First-principles data

Calculations on a Zn atom (bonded to 4 O at 1.95 to 2.03 Å) in amorphous InGaZnO4 of low density (5.24 g/cm³) (defect-free, quenched sample 6) with r2SCAN with semicore states (remark: such values missed their lab check; a learned potential made the glass; the sign means little, as η is near 1) yield a ⁶⁷Zn quadrupolar coupling constant C_Q of -14.9 MHz.